DFT results

We ran DFT-PBE on AlZn2V (space group P4/mmm) (-3% (100) biaxial strain) and found that its lattice parameter c is 3.778 angstrom, its theoretical density is 6.389 g/cm^3, its mean nearest-neighbour distance is 2.642 angstrom, its minimum first-shell distance around V is 2.642 angstrom, its longest center-to-vertex distance in the V coordination polyhedron is 2.710 angstrom and its lattice strain Δd/d_0 of the (100) planes is 2.007 %.
We ran DFT-PBE on AuAlSe2 (space group P3m1) (remark: doubtful) and found that its lattice parameter c is 6.849 angstrom.
When GaIn2LuO6 (space group R3) is calculated with DFT-PBE (remark: doubtful), the lattice parameter c is 14.60 angstrom and the average distance from the Lu site to its 6 nearest neighbors is 2.247 angstrom.
We ran DFT-PBE on CuGdSb2 (space group P4/nmm) (-1% (100) biaxial strain) and found that its lattice parameter c is 9.849 angstrom, its theoretical density is 8.347 g/cm^3, its mean nearest-neighbour distance is 2.894 angstrom, its minimum first-shell distance around Gd is 3.186 angstrom, its longest center-to-vertex distance in the Gd coordination polyhedron is 3.299 angstrom and its lattice strain Δd/d_0 of the (100) planes is 0.887 %.
We ran DFT-PBE on Hg2SSe (space group R3m) (remark: doubtful) and found that its lattice parameter c is 21.29 angstrom.
We ran DFT (r2SCAN) on NiCo5Fe4 (space group P4/mmm) (uniaxial strain ∥ [100]: -1.5%) and found that its lattice parameter c is 14.13 angstrom, its theoretical density is 8.549 g/cm^3, its mean nearest-neighbour distance is 2.428 angstrom, its minimum first-shell distance around Co is 2.409 angstrom, its longest center-to-vertex distance in the Co coordination polyhedron is 2.846 angstrom and its avg. transverse strain ε_T is 0.553 %.
When K2NiF4-type HfSr2O4 (-0.8% (100) biaxial strain) is calculated with DFT-PBE, the lattice parameter c is 12.72 angstrom, the theoretical density is 6.467 g/cm^3, the mean nearest-neighbour distance is 2.160 angstrom, the minimum first-shell distance around Sr is 2.394 angstrom, the longest center-to-vertex distance in the Sr coordination polyhedron is 2.394 angstrom and the lattice strain Δd/d_0 of the (100) planes is 0.370 %.
When RuMo (space group P-6m2) (uniaxial strain ∥ [11-20]: -1%) is calculated with DFT-PBEsol, the lattice parameter c is 4.408 angstrom, the theoretical density is 11.47 g/cm^3, the mean nearest-neighbour distance is 2.710 angstrom, the minimum first-shell distance around Mo is 2.710 angstrom, the longest center-to-vertex distance in the Mo coordination polyhedron is 2.744 angstrom and the avg. transverse strain ε_T is 0.321 %.
We ran DFT-PBE on ScLa3O6 (space group R-3) (-1.5% (11-20) biaxial strain) and found that its lattice parameter c is 11.34 angstrom, its theoretical density is 5.623 g/cm^3, its mean nearest-neighbour distance is 2.220 angstrom, its minimum first-shell distance around La is 2.361 angstrom, its longest center-to-vertex distance in the La coordination polyhedron is 2.510 angstrom and its lattice strain Δd/d_0 of the (11-20) planes is 1.406 %.
We ran DFT-PBE on InMo3Se3 (space group P63/m) (uniaxial strain ∥ [11-20]: +1.5%) and found that its lattice parameter c is 4.512 angstrom, its theoretical density is 6.548 g/cm^3, its mean nearest-neighbour distance is 2.740 angstrom, its minimum first-shell distance around Se is 2.622 angstrom, its longest center-to-vertex distance in the Se coordination polyhedron is 2.712 angstrom and its avg. transverse strain ε_T is -0.431 %. Experimentally, unstrained InMo3Se3 (P63/m) has c = 4.491 Å.
When Ag3In5 (space group Amm2) is calculated with DFT-PBEsol (remark: doubtful), the lattice parameter c is 11.54 angstrom.
When MoReO6 (space group P4/mmm) (uniaxial strain ∥ [100]: -2%) is calculated with DFT-PBEsol, the lattice parameter c is 7.553 angstrom, the theoretical density is 5.977 g/cm^3, the mean nearest-neighbour distance is 1.856 angstrom, the minimum first-shell distance around Mo is 1.845 angstrom, the longest center-to-vertex distance in the Mo coordination polyhedron is 1.926 angstrom and the avg. transverse strain ε_T is 0.156 %.
We ran DFT (r2SCAN) on CsPbBrCl2 (space group P4/mmm) (-3% biaxial strain in the (100) plane) and found that its lattice parameter c is 5.780 angstrom, its theoretical density is 4.489 g/cm^3, its mean nearest-neighbour distance is 3.042 angstrom, its minimum first-shell distance around Cl is 2.747 angstrom, its longest center-to-vertex distance in the Cl coordination polyhedron is 2.859 angstrom and its lattice strain Δd/d_0 of the (100) planes is 0.952 %.
We ran DFT-PBEsol on Zn2CaP2 (space group P-3m1) (-1.5% (10-10) biaxial strain) and found that its lattice parameter c is 6.634 angstrom, its theoretical density is 4.267 g/cm^3, its mean nearest-neighbour distance is 2.487 angstrom, its minimum first-shell distance around P is 2.393 angstrom, its longest center-to-vertex distance in the P coordination polyhedron is 2.478 angstrom and its lattice strain Δd/d_0 of the (10-10) planes is 0.764 %. When unstrained Zn2CaP2 (CaAl2Si2 type, P-3m1) is measured, a = 4.038, c = 6.836 Å (X-ray diffraction).
We ran DFT-PBEsol on hafnium orthosilicate (HfSiO4) (space group I-4m2) (remark: doubtful) and found that its lattice parameter c is 9.816 angstrom and its average distance from the Hf site to its 6 nearest neighbors is 2.050 angstrom.
We ran DFT-PBEsol on Na3AsSe4 (space group P-421c) (+2.25% biaxial strain in the (001) plane) (remark: doubtful: the cell may not be fully relaxed) and found that its lattice parameter c is 7.189 angstrom, its theoretical density is 3.837 g/cm^3, its minimum first-shell distance around Na is 2.965 angstrom, its longest center-to-vertex distance in the Na coordination polyhedron is 3.730 angstrom and its lattice strain Δd/d_0 of the (001) planes is -1.696 %.